[CCSD(T)//ωB97X-D3(BJ)] e + TiCl4(CO) → CO + TiCl4+ + 2e (dissociative ionization, gas phase) (remark: not checked against measurements; some of this molecule's thresholds have a large triples correction): thermodynamic energy threshold E_thr at 0 K = 11.37 eV
[PBE0-D3(BJ)/SMD//B3LYP-D4] the aqueous reaction HF + Cd(OH)(TeH)(H2O)2 → CdF(OH)(H2O)2 + TeH2, undissociated molecules at 1 mol/L in pure water, no explicit solvent (remark: checked against only a few measurements; the continuum hydrates HF too weakly): free energy of reaction ΔGr (T = 25 °C) = 66.8 kJ/mol
[ωB97X-D3(BJ)] the transition state of the gas-phase protolysis HfCl4 + PH3 → Hf(PH2)Cl3 + HCl, singlet path: distance between the H and Cl atoms of the bond being made = 1.44 Å, Mayer bond order of the forming H-Cl bond = 0.61
[r2SCAN] CoSi (space group P213), Br trapped at a vacancy of Co, Br next to 7 Si and 6 Co (remark: rough, from a coarse k-mesh): defect relaxation volume = 14.8 Å3
[r²SCAN+rVV10] clean In0.5Ga0.5As(110), etch step *GaBr + HBr(g) → *GaBr-Br + H (on 1 As), where Br is shared with Ga (HBr splitting its H-Br bond; once the site has reacted with 1 HBr), 1.46 nm² cell (remark: the alloy is an ordered stand-in; the molecule first splits at other atoms; the saddle covers only a later part of the step): μ⊥(TS) − μ⊥(initial surface) per cell, positive toward the vacuum = -0.04 e Å
[HISS] O_i point defect near the interface of a-HfO2 on a-InGaZnO4, 5.9 Å into the amorphous InGaZnO4 from interface 2, bonded to 1 In + 1 O + 1 Zn at charge 0, bonded to 1 Ga + 1 In + 1 Zn at charge -2 (remark: one site in one model; its depth differs with its charge; the same calculation in HSE06 missed its lab check): effective correlation energy U (negative for negative-U behavior), charge state -1 = -1.31 eV
[r²SCAN ΔSCF on r²SCAN+rVV10 geometries] Ru(0001) (clean surface), N atom (bonded to 3 C and Al) of intact adsorbed AlH3(NMe3), coverage 0.99 per nm² (remark: its lab check passed, but had no case like this; the hole is probably overscreened in this small cell): N 1s binding energy (referenced to the Fermi level, calibrated to one measured line) = 402.22 eV
[PBEsol (partly with r²SCAN force constants) + T-matrix and Boltzmann transport] rutile SnO2 (space group P42/mnm), S on O's site, neutral, averaged over directions (remark: the same calculation in r2SCAN missed its lab check): κph (T = 300 K, n_def = 1 × 10¹⁷ cm⁻³) = 38.4 W m⁻¹ K⁻¹, lattice thermal conductivity at 300 K for a defect concentration of 1 × 10¹⁸ cm⁻³ = 38.2 W m⁻¹ K⁻¹, phonon thermal conductivity at 300 K and a defect density of 1 × 10¹⁹ cm⁻³ = 37.1 W m⁻¹ K⁻¹, κ_latt(300 K) at a defect concentration of 1×10²⁰ cm⁻³ = 29.7 W m⁻¹ K⁻¹, lattice thermal conductivity at 300 K for a defect concentration of 1 × 10²¹ cm⁻³ = 15.3 W m⁻¹ K⁻¹
[TASK on r²SCAN geometries] Br-substituted SnO2 (P42/mnm, 1.04% of the O sublattice, dopant concentration 5.7×10²⁰ cm⁻³), periodic array of neutral dopants, at the undoped r2SCAN lattice, site symmetry mm2, no spin-orbit coupling (remark: not checked against measurements; another form is close in energy, and other methods may prefer it): dopant-induced VB edge shift (host-core reference) = -0.004 eV, Bloch character retained by the valence band edge = 96 %, fraction of the valence band edge state on bromine = 1.4 %, energy shift of the bottom of the conduction band on doping, with the cores of the host atoms lined up = -0.038 eV, remaining spectral weight at the bottom of the conduction band = 98 %, percentage contribution of bromine to the conduction band minimum (CBM) = 0.6 %
[r²SCAN ΔSCF on r²SCAN+rVV10 geometries] hydroxylated w-ZnO(0001) with a bridging OH coverage of 5.6 nm⁻², surface Zn atom (bonded to 4 O; 1.3 Å below the adsorbate-free surface's top heavy atom; one of 2 alike) beside intact adsorbed CO2, coverage 0.92 per nm² (remark: the slab has an unscreened polarization field; a bond of the surface opens): final-state (screening) contribution to the Zn 2p3/2 binding energy shift from the substrate line = 0.20 eV
[HSE06] V_As near the Al0.25Ga0.75As/GaAs(001) interface, with the Al0.25Ga0.75As pseudomorphic, 6.4 Å into the GaAs from interface 1, at a site bonded to 4 Ga (remark: one site in one model; one charge is only metastable; this method missed its lab check): Et − Ev (+3/+1), GaAs = -0.07 eV, E_CBM(GaAs) − ε(+3/+1) = 1.32 eV, Et − Ev (+3/+1), Al0.25Ga0.75As = 0.07 eV, E_CBM(Al0.25Ga0.75As) − ε(+3/+1) = 1.50 eV, Et − Ev (+2/+1), GaAs = -0.23 eV, E_CBM(GaAs) − ε(+2/+1) = 1.47 eV
[rev-vdW-DF2] α-cristobalite SiO2(101) with a single-silanol density of 4.9 nm⁻², band of the Si-O stretch of OH bonded to Al and Si (one mode per cell) at the reacting site after the step Al-O-H* + HfCl4 → Al-O-HfCl3* + HCl (earlier: AlMe3 monomer binds at O-H and loses Me as CH4, then H2O replaces the grafted group's Me with OH, releasing CH4 (twice)), 1.6 nm² cell (remark: not checked against measurements; the product may have lower forms): IIR per cell (E ⊥ surface) = 60 km/mol
[PBE0-D3(BJ)/SMD//B3LYP-D4] Si–N bond cleavage in Si(NH2)(OH)2-NH2 (a silicon nitride cluster model) by OH⁻ with N(CH3)4⁺ in aqueous solution, 3 further explicit waters, etchant at 1 mol/L, its parts already together, associative path (remark: this method missed its lab check): free energy of the product complex with respect to the isolated reactants at 25 °C = -58.5 kJ/mol
[HSE06] rhombohedral perovskite lanthanum aluminium oxide, V_La-Si_Al complex, in its lowest form at each charge (remark: rough, as the host's stress is far from linear; the supercell may bias an open shell's anisotropy; its two charges lie on unlike sites or axes; it may have changed its form; not checked against measurements): CTL (-1/-2) from the valence band edge at +1% strain, [100] uniaxial loading, most favourable orientation = 0.671 eV
[RPBE//rev-vdW-DF2] Al(C2H5)I(ads) → AlI(ads) + C2H5(ads) on Al-terminated ZrAl3-type ZrAl3(110): transition-state energy relative to the adsorbed reactant = 0.49 eV
[r2SCAN] AlN:C (P6₃mc) with [C] = 6.7×10²⁰ cm⁻³ (1.39% of Al sites), periodic array of neutral dopants, at the undoped r2SCAN lattice, site symmetry m, no spin-orbit coupling (remark: not checked against measurements; another form is close in energy, and other methods may prefer it; the conduction band edge is ill-defined): ΔE on doping of the lowest split CBM level (minority spin) = -0.143 eV, minority-spin spectral weight of the lowest CBM sublevel = 36 %, shift due to doping of the second-lowest minority-spin level arising from the splitting of the conduction band minimum (CBM) = -0.014 eV, spectral weight of the second-lowest CBM-derived level (minority spin) = 56 %